| compound | symmetry | system | method | result |
|---|---|---|---|---|
| rhombohedral Cd4BeTe5 | R3m, no. 160 | +2% strain along the [0001] axis, no transverse cell relaxation | HSE06 | theoretical band-gap energy 1.6 eV |
| Co3Si | P63/mmc | +3% biaxial strain in the (10-10) plane | GFN1-xTB (tight binding) | lowest q = 0 optical phonon frequency ν_opt (minus sign if imaginary) 91.52 1/cm |